{"compound": "α-quartz SiO2", "space_group": "P3221", "system": "Sn on Si's site next to Zr on Si's site, charge +1, spin 1/2, about C1 symmetry, nucleus: Si with 4 O at 1.59 to 1.63 Å, 3.71 Å from the atom with the most spin", "method": "r²SCAN on HSE06 geometries", "remark": "the isotropic part lacks core polarization", "isotropic ²⁹Si hyperfine coupling a [MHz]": 2.65, "axial ²⁹Si hyperfine coupling b (A∥ = a + 2b) [MHz]": -0.37}
{"compound": "diamond cubic Si", "space_group": "Fd-3m, No. 227", "system": "Sb_Si-Te_Si associate, charge 0, spin 1/2, about C3v symmetry, nucleus: Si with 4 Si at 2.34 to 2.36 Å, 5.75 Å from the atom with the most spin, mean of 3 alike", "method": "hybrid DFT (HSE06)", "remark": "the cell is far too small for this state; the isotropic part lacks core polarization", "isotropic ²⁹Si hyperfine coupling a [MHz]": -21.7, "axial ²⁹Si hyperfine coupling b (A∥ = a + 2b) [MHz]": -0.33}
{"compound": "4H-CSi", "space_group": "P6₃mc, No. 186", "system": "B_C-Fᵢ associate, 4H polytype, charge -1, spin 1/2, on the quasi-cubic site of C, about Cs symmetry, nucleus: Si with 3 C at 1.88 to 1.90 Å and 1 B at 1.91 Å, 1.91 Å from the atom with the most spin", "method": "r²SCAN on HSE06 geometries", "remark": "this charge is never the stable one; the isotropic part lacks core polarization", "isotropic ²⁹Si hyperfine coupling a [MHz]": -24.4, "axial ²⁹Si hyperfine coupling b (A∥ = a + 2b) [MHz]": -9.86}
{"compound": "zinc-blende GeSi", "space_group": "F-43m, No. 216", "system": "Ga_Si-Ga_Si associate, an ordered alloy, charge -1, spin 1/2, about C2v symmetry, nucleus: Si with 4 Ge at 2.40 Å, 9.92 Å from the atom with the most spin, mean of 2 alike", "method": "hybrid DFT (HSE06)", "remark": "the cell is far too small for this state; the isotropic part lacks core polarization", "isotropic ²⁹Si hyperfine coupling a [MHz]": -0.49, "axial ²⁹Si hyperfine coupling b (A∥ = a + 2b) [MHz]": -1.89}
{"compound": "β-Si3N4", "space_group": "P63/m", "system": "Si on N's site next to Ti on Si's site, charge +2, spin 3/2, on the N site with 3 Si at a mean 1.74 Å, about Cs symmetry, nucleus: Si with 4 N at 1.73 to 1.74 Å, 4.85 Å from the atom with the most spin, mean of 2 alike", "method": "DD-PBE0 on HSE06 geometries", "remark": "the ground state is unsure; the isotropic part lacks core polarization", "isotropic ²⁹Si hyperfine coupling a [MHz]": -5.68, "axial ²⁹Si hyperfine coupling b (A∥ = a + 2b) [MHz]": -0.51}
{"compound": "zircon-type HfO₄Si", "system": "Al_Si-Si_Hf associate, charge 0, spin 1/2, about C1 symmetry, nucleus: Si with 6 O at 1.78 to 1.93 Å and 1 Si at 2.62 Å, part of the defect, 1.78 Å from the atom with the most spin", "method": "PBEsol on HSE06 geometries", "remark": "a lower, rearranged state exists; the isotropic part lacks core polarization", "isotropic ²⁹Si hyperfine coupling a [MHz]": 17.9, "axial ²⁹Si hyperfine coupling b (A∥ = a + 2b) [MHz]": -0.40}
{"compound": "Si2N2O", "space_group": "Cmc21", "system": "Cr on Si's site, charge +1, spin 1/2, about C1 symmetry, nucleus: Si with 1 O at 1.61 Å and 3 N at 1.71 to 1.75 Å, 3.12 Å from the atom with the most spin", "method": "PBEsol on HSE06 geometries", "remark": "the isotropic part lacks core polarization", "isotropic ²⁹Si hyperfine coupling a [MHz]": -23.8, "axial ²⁹Si hyperfine coupling b (A∥ = a + 2b) [MHz]": -1.83}
{"compound": "sapphire (Al₂O₃)", "system": "La_Al-Si_Al associate, charge 0, spin 1/2, about C1 symmetry, nucleus: Si with 3 O at 1.69 to 1.72 Å, part of the defect and with the most spin", "method": "r²SCAN on HSE06 geometries", "remark": "this charge is never the stable one; the isotropic part lacks core polarization", "isotropic ²⁹Si hyperfine coupling a [MHz]": -2097, "axial ²⁹Si hyperfine coupling b (A∥ = a + 2b) [MHz]": -50.2}
{"compound": "BN", "space_group": "F-43m", "system": "Si on B's site next to a vacancy of N, charge -1, spin 1/2, about C1 symmetry, nucleus: Si with 3 N at 1.89 to 1.97 Å and 3 B at 2.00 to 2.14 Å, part of the defect, 2.14 Å from the atom with the most spin", "method": "PBEsol on HSE06 geometries", "remark": "the isotropic part lacks core polarization", "isotropic ²⁹Si hyperfine coupling a [MHz]": 8.70, "axial ²⁹Si hyperfine coupling b (A∥ = a + 2b) [MHz]": -29.0}
{"compound": "zinc-blende AsGa", "system": "Si_Ga-V_As associate, charge +1, spin 1/2, about Cs symmetry, nucleus: Si with 3 As at 2.39 Å, part of the defect and with the most spin", "method": "DD-PBE0 on HSE06 geometries", "remark": "this charge is never the stable one; the isotropic part lacks core polarization", "isotropic ²⁹Si hyperfine coupling a [MHz]": -494, "axial ²⁹Si hyperfine coupling b (A∥ = a + 2b) [MHz]": -38.8}
{"compound": "monoclinic O₂Zr", "system": "Nb_Zr-Si_Zr associate, charge 0, spin 1/2, about C1 symmetry, nucleus: Si with 4 O at 1.64 to 1.72 Å, part of the defect, 3.8 Å from the atom with the most spin", "method": "hybrid DFT (HSE06)", "remark": "the isotropic part lacks core polarization", "isotropic ²⁹Si hyperfine coupling a [MHz]": -3.32, "axial ²⁹Si hyperfine coupling b (A∥ = a + 2b) [MHz]": -0.40}